1. aqueous cleavage of the Si-H bond of Si(SiH3)(NH2)(OH)-H (a cluster model of silicon with nitrogen) by HF2⁻, 1 M etchant, 3 more waters treated explicitly, associative channel, distinct from the lowest-lying path found: r2SCAN-D4/SMD//B3LYP-D4 (remark: this method missed its lab check) maximum Gibbs energy rise from the reactants or any minimum to a later transition state at 25 °C 73.9 kJ/mol
2. amorphous In-Ga-Zn oxide (In:Ga:Zn = 10:1:1), O atom (neighbours Ga at 1.89 Å (which has 5 O), In at 2.16 Å (6 O), In at 2.26 Å (6 O), In at 2.33 Å (6 O)), defect-free, quenched sample 3, 1 eV broadening, energy scale calibrated to ZnO's measured peak: LAK with a full core hole on r2SCAN geometries (remark: not checked against measurements; a learned potential made the glass) oxygen K-edge photoabsorption cross section at peak 1 of 4 0.90 Mb, peak absorption cross section at the oxygen K edge (2nd peak out of 4) 0.76 Mb, peak absorption cross section σ_peak at the oxygen K edge (3rd peak out of 4) 0.55 Mb, O K-edge absorption cross section at the 4th of 4 peaks 0.38 Mb
3. gaseous SF2Br, name: bromodifluorosulfur: binary-encounter-Bethe (BEB) theory on Hartree-Fock orbitals with an ωB97M-V threshold (remark: not checked against measurements) total ionization cross section at an incident electron energy of 12 eV 0.100 Å², total ionization cross section at an incident electron energy of 15 eV 0.694 Å², total ionization cross section at an incident electron energy of 20 eV 2.11 Å², total ionization cross section at an incident electron energy of 30 eV 4.65 Å², total ionization cross section at an incident electron energy of 50 eV 7.11 Å², total ionization cross section at an incident electron energy of 70 eV 7.90 Å²
4. bare monoclinic-phase ZrO2 (-111) substrate, C atom (in C6H18N3Zr; bonded to 3 H and N; C-N 1.47 Å; one of 5 alike) of reacted Zr(NMe2)4 (split into C6H18N3Zr (on O and Zr) and C2H6N (on Zr)), adsorbed at a surface density of 0.75 × 10¹⁴ per cm²: HSE06 ΔSCF on r2SCAN+rVV10 geometries (remark: its lab check passed, but had no case like this; other products may be lower) C 1s XPS peak position on a binding-energy scale zeroed at the adsorbate-free surface's vacuum level and calibrated with one measured line 290.58 eV
5. a-In–Ga–Zn–O with cation ratio In:Ga:Zn = 2:1:2, In atom (bonded to 5 O; 3.48 Å from the defect) at an O vacancy holding two H (charge 0; as two H on metals; the missing O was bonded to 1 In, 1 Ga and 2 Zn; nearest metals Zn at 2.0 Å, Zn at 2.0 Å, Ga at 2.5 Å, In at 2.8 Å and Zn at 3.1 Å): r2SCAN (remark: such values missed their lab check, which had only other elements; a learned potential made the glass; includes a lasting rearrangement of the glass) ¹¹⁵In NQCC (C_Q) 182 MHz, electric field gradient asymmetry parameter 0.80
6. aqueous [CrCl(OH)3(H2O)2]⁻, octahedral, quartet: B3LYP-D4/C-PCM with 12 explicit outer waters mean distance from chromium to the coordinated chlorine atoms 2.463 Å, mean Cr–OH bond distance 1.951 Å, mean chromium–oxygen distance for inner-sphere water ligands 2.085 Å, H-bond count with outer waters (solute as donor) 5, number of H-bonds accepted from outer-shell waters 8
7. tetragonal (P42/nmc) HfO2 with N on 3.12% of the anion sites and F on 3.12% of the anion sites, stress-free, Hf32O60N2F2 cell: r2SCAN+rVV10 (remark: the tetragonal cell is distorted, and is tetragonal only on average) F effective coordination number 2.7, mean bond distance of F to its bonded neighbours 2.208 Å
8. vanadium- and nitrogen-doped Hf0.5Zr0.5O2 in the nonpolar Pbcn o-phase (6.25% of cation sites and 3.12% of anion sites, respectively), fully relaxed, single Hf15Zr15V2O62N2 SQS: r2SCAN (remark: not checked against measurements) energy relative to the polar orthorhombic Pca2_1 phase 24.9 meV per formula unit
9. gaseous Ti(NMe2), name: (dimethylamido)titanium: B2GP-PLYP-D3(BJ)//ωB97X-D3(BJ) (remark: the doublet is spin-contaminated, so the true gap may differ much; a ground state's spin is unsure) ΔE_el(quartet → doublet) 0.33 eV
10. the reaction Ti(CH3C(CH2)CH3)Br3* → TiBr3* + CH3C(CH2)CH3* on Al-terminated γ-TiAl(110): RPBE//rev-vdW-DF2 (remark: this method puts whole depositions too far uphill; may include the slab's own magnetism) reaction energy at infinite separation of the adsorbed species -0.63 eV
11. one Na interstitial in porous carbon-doped oxide (SiCOH) with a methyl-to-Si ratio of 2/3, charge state +1, ground-state site in each structural model, averaged over models: r2SCAN (remark: this method missed its lab check; the glass is a bond-switching model) shortest interatomic distance from Na 2.34 Å
12. the gas-phase reaction Al(N(CH3)2)2(MeCp) → Al(N(CH3)2)2 + MeCp: ωB97M(2)//PBE0-D3(BJ) (remark: not checked against measurements) reaction enthalpy at 298 K 317.2 kJ/mol